DFT results

## amorphous InGaZnO$_4$, O atom (bonded to 1 In and 2 Ga; 2.57 Å from the defect) at interstitial H (charge -1; as H on metal; nearest metals Zn at 1.7 Å, Ga at 1.9 Å, In at 3.0 Å, In at 3.3 Å and Zn at 3.4 Å)
r2SCAN results
remark: such values missed their lab check; a learned potential made the glass; usually not the lowest form at this charge
¹⁷O NMR quadrupolar coupling parameter C_Q: 5.75 MHz
asymmetry η$_Q$ of the quadrupole coupling tensor: 0.49

## a-In–Ga–Zn–O with cation ratio In:Ga:Zn = 10:1:1, O atom (bonded to 4 In at 2.15 to 2.21 Å), pristine structure from quench run 1
r2SCAN results
remark: such values missed their lab check; a learned potential made the glass
¹⁷O NMR quadrupolar coupling parameter C_Q: 2.04 MHz
asymmetry η$_Q$ of the quadrupole coupling tensor: 0.18

## a-In–Ga–Zn–O with cation ratio In:Ga:Zn = 4:2:3, O atom (bonded to 1 In, 1 Ga and 2 Zn; 2.94 Å from the defect) at an O vacancy holding one H (charge +1; as H on metal; the missing O was bonded to 3 In; nearest metals In at 2.0 Å, In at 2.2 Å, In at 2.2 Å, Ga at 3.0 Å and Zn at 3.1 Å)
LAK on r2SCAN geometries results
remark: such values missed their lab check; a learned potential made the glass
¹⁷O NMR quadrupolar coupling parameter C_Q: 2.98 MHz

## a-In–Ga–Zn–O with cation ratio In:Ga:Zn = 4:1:1, O atom (bonded to 2 In and 2 Ga; 3.64 Å from the defect) at an O vacancy (charge +2; the missing O was bonded to 3 In and 1 Zn; nearest metals In at 2.4 Å, In at 2.4 Å, In at 2.5 Å, Zn at 2.5 Å and Zn at 3.2 Å)
LAK on r2SCAN geometries results
remark: such values missed their lab check; a learned potential made the glass
¹⁷O NMR quadrupolar coupling parameter C_Q: 3.60 MHz

## amorphous In-Ga-Zn oxide (In:Ga:Zn = 1:3:2), O atom (bonded to 1 Ga and 3 Zn; to 1 Ga and 2 Zn without the defect; 2.68 Å from the defect) at an O vacancy (charge +2; the missing O was bonded to 3 Ga; nearest metals Ga at 1.7 Å, Ga at 1.9 Å, Zn at 3.1 Å, Zn at 3.3 Å and Ga at 3.4 Å)
LAK on r2SCAN geometries results
remark: such values missed their lab check; a learned potential made the glass; includes a lasting rearrangement of the glass
¹⁷O NMR quadrupolar coupling parameter C_Q: 3.51 MHz

## a-In–Ga–Zn–O with cation ratio In:Ga:Zn = 2:1:2, O atom (bonded to 3 In and 1 Zn; 2.46 Å from the defect) at an O vacancy (charge +2; the missing O was bonded to 2 In, 1 Ga and 1 Zn; nearest metals Ga at 2.1 Å, Zn at 2.4 Å, In at 2.4 Å, In at 2.6 Å and Ga at 3.2 Å)
r2SCAN results
remark: such values missed their lab check; a learned potential made the glass
¹⁷O NMR quadrupolar coupling parameter C_Q: 3.33 MHz
asymmetry η$_Q$ of the quadrupole coupling tensor: 0.63

## a-In–Ga–Zn–O with cation ratio In:Ga:Zn = 3:1:1, O atom (bonded to 2 In and 2 Zn; 3.05 Å from the defect) at interstitial H (charge -1; as H on metal; nearest metals Zn at 1.7 Å, In at 1.9 Å, Zn at 2.3 Å, In at 2.7 Å and In at 3.3 Å)
HSE06 on r2SCAN geometries results
remark: such values missed their lab check; a learned potential made the glass; usually not the lowest form at this charge; includes a lasting rearrangement of the glass
¹⁷O NMR quadrupolar coupling parameter C_Q: 3.32 MHz